TASK gives a neutral Y vacancy (V_Y) (site 1 of 2) in YScN2 (space group Pmmm, orthorhombic) (24-site supercell) (remark: doubtful: the moment doesn't fit the electron count, so bands are partly filled on this k-mesh) a total spin magnetic moment of the cell of 2.75 Bohr magnetons and a largest atomic spin magnetic moment of 0.316 Bohr magnetons.

r²SCAN predicts that a (010)-oriented Hg2ZnSeTe2 surface (space group Cm, monoclinic) (4.4 Å thick film) has an E_vac − E_VBM of 5.46 eV.

r²SCAN predicts that RbScGeBr6 (space group P312, trigonal) has a lattice parameter along the a axis of 7.079 Å and a c of 7.601 Å.

HSE06 gives a (010) film of HfIn2 (≈14 Å thick, In → Cd substitution at the outermost In sites) an electronic DOS in a window of about ±0.2 eV centered on the Fermi energy of 0.457 states/eV per atom.

MS1 predicts that a sheet of Ta2MoS5Se (space group Cm) (1 layer) has an electronic DOS in a window of about ±0.2 eV centered on the Fermi energy of 0.589 states/eV per atom.

HSEsol predicts that Ti3PdNi2 (space group P4/mmm) has an electronic DOS in a window of about ±0.2 eV centered on the Fermi energy of 0.961 states/eV per atom.

HSE06 predicts that a (110)-oriented SrReF6 surface (space group Fm-3m, cubic) (9.2 Å thick film) has an E_vac − E_VBM of 5.67 eV.

r²SCAN gives a (101)-oriented Rh5Ni4 surface (space group I4/mmm, tetragonal) (9.9 Å thick film) a net magnetic moment μ of 0.92 μB/atom.

r²SCAN gives ScPdP (space group Pnma, orthorhombic) a lattice parameter along the a axis of 6.583 Å, a unit-cell edge length b of 3.827 Å, a c of 7.512 Å, a density ρ of 6.400 g/cm³, an average nearest-neighbor distance of 2.519 Å and a minimum distance between any two atoms of 2.438 Å.

r²SCAN gives Ba2Ag5BiS6 (space group C2/m) a lattice parameter along the a axis of 13.85 Å, a unit-cell edge length b of 4.234 Å and a c of 11.36 Å.

LDA gives ScSb3Se4Te2 (space group P1, triclinic) a theoretical largest gap near EF of 0.528 eV and a theoretical electronic gap between occupied and empty levels of 0.528 eV.

r²SCAN predicts that VAlO3 (space group P2_1/m, monoclinic) (remark: not the ground state; doubtful) has a conduction-band effective mass of 2.67 mₑ.

HISS+SOC gives a (001)-oriented platinum disulfide surface (space group Fd-3m, cubic) (5.0 Å thick film) (remark: doubtful: it includes the strain energy of another functional's geometry) an E_surf of 1.01 J m-2.

GGA-PBEsol gives a (11-20)-oriented SrCu2Sn surface (space group R-3m, rhombohedral) (4.4 Å thick film) a work function φ of 3.55 eV.

HSE06 predicts that a (110)-oriented Ti2Ga3 surface (space group P4/m, tetragonal) (4.4 Å thick film) (remark: doubtful: it includes the strain energy of another functional's geometry) has an E_surf of 2.12 J m-2.

GGA-PBEsol predicts that a neutral Ga vacancy (V_Ga) (site 2 of 2) in Sc9Ga3O2 (space group P-3m1, trigonal) (vs. pure elements, 28 atoms/cell) (remark: doubtful: the cell, or its vacuum, may be too small for this result) has a formation enthalpy of 3.25 eV.